First-principles data

r²SCAN gives the (100) surface of Co3PbSn5 [C2/m] an electron work function of 4.05 eV.
r²SCAN gives the (021) surface of Cs8Hg7CrH8F48 [Cm] (remark: perhaps lowered by a distortion) a surface energy per unit area of 0.16 J/m².
r²SCANh gives Zn31CdO16Se16 [C2, #5] an enthalpy of formation of -1.17 eV atom⁻¹.
r²SCAN+rVV10 predicts that the (0001) surface of CsSbO3 [R-3] has a surface energy per unit area of 0.14 J/m².
HSE06 predicts that Mg3BaGeN4 [Cm, #8] has an average volume per atom of 13.6 A^3/atom.
HSE06+D3 predicts that In7Mg8SbSe16S4 [P3m1, #156] has a magnetic moment per atom of 0.00 Bohr magnetons per atom.
r²SCAN predicts that InBiO2 [P63/mmc, #194] has an elastic shear modulus of 42 GPa and a Young's modulus of 114 GPa.
r²SCAN predicts that Cs7MgPd4I24 [Cm] (remark: the magnetic order is undecided) has a maximum magnetic moment on an individual atom of 0.07 Bohr magnetons, a magnetisation μ0M of 0.00 T and a magnitude of the spin polarization at the Fermi level of 5 %.